Simulation summary

* SbAs₅S₃Se₆ (Cm), under uniaxial strain of -1.5% in the [100] direction: PET-OMAD-S+D3(BJ) (machine-learned potential) E_strain 0.956 meV/atom, uniaxial stress (tension positive) -0.962 GPa
* ZrCoZn₅ (P4/mmm), -2.4% equibiaxial strain in (001), other strain components zero: MACE-MPA-0 (machine-learned potential) E_strain 13.18 meV/atom, mean in-plane stress σ_∥ (positive = tensile) -5.829 GPa
* Co2PdFe4 (I4mm), +1.6% biaxial strain in the (110) plane: MACE-MPA-0 (machine-learned potential) E_strain 6.354 meV/atom, mean in-plane stress σ_∥ (positive = tensile) 4.984 GPa
* Zr₂TiS₂Se₄ (P3m1), ε_biax = -1% in the (0001) plane: r2SCAN+D3(BJ) E_strain 2.291 meV/atom, mean in-plane stress σ_∥ (positive = tensile) -1.487 GPa
* Ga2Al3N5 (Imm2), +4.5% shear strain between [001] and [100]: CHGNet 0.3.0 (machine-learned potential) E_strain 7.140 meV/atom, shear stress component 4.562 GPa
* AuCuBr₆ (R3̄), ε_biax = -1% in the (0001) plane: GAM E_strain 0.450 meV/atom, mean in-plane stress σ_∥ (positive = tensile) -0.131 GPa
* K2NiF4-type Ca₂GeO₄, ε_biax = +1.5% in the (100) plane: CHGNet 0.3.0 (machine-learned potential) E_strain 4.253 meV/atom, mean in-plane stress σ_∥ (positive = tensile) 3.702 GPa
* COTe (R3m), +2% uniaxial strain along [11-20]: rVV10 E_strain 0.320 meV/atom, uniaxial stress (tension positive) 0.194 GPa
* HfFeAl5 (P4/mmm), -3.6% biaxial strain in the (110) plane, other dimensions held: PBEsol E_strain 41.52 meV/atom, mean in-plane stress σ_∥ (positive = tensile) -12.56 GPa
* WAlO₄ (C2/m), ε_biax = +2.4% in the (001) plane: MACE-MPA-0+D3(BJ) (machine-learned potential) (remark: doubtful) E_strain 9.411 meV/atom, mean in-plane stress σ_∥ (positive = tensile) 6.102 GPa
* CdHg₃Zn₃Te₇ (R3m), +2.4% equibiaxial strain in (0001), other strain components zero: PBEsol E_strain 10.45 meV/atom, mean in-plane stress σ_∥ (positive = tensile) 2.172 GPa
* LiYBr₄ (P2/m), uniaxial [010] strain of +2%, laterally clamped: rev-vdW-DF2 E_strain 1.486 meV/atom, uniaxial stress (tension positive) 0.861 GPa
* Pd₈AuGe₂ (C2/m), +3% equibiaxial strain in (001), other strain components zero: MACE-MPA-0 (machine-learned potential) E_strain 22.90 meV/atom, mean in-plane stress σ_∥ (positive = tensile) 7.054 GPa
* CoSn2 (I4/mcm), -0.75% uniaxial strain along [001]: MACE-MPA-0 (machine-learned potential) E_strain 0.470 meV/atom, uniaxial stress (tension positive) -1.090 GPa
* rutile SnO2 (P42/mnm), +3% biaxial strain in the (100) plane: rigid-ion Morse (force field) E_strain 20.63 meV/atom, mean in-plane stress σ_∥ (positive = tensile) 8.950 GPa
* geikielite (MgTiO3) (R-3), -4.5% uniaxial strain along [0001], other dimensions held: r2SCAN E_strain 20.23 meV/atom, uniaxial stress (tension positive) -13.88 GPa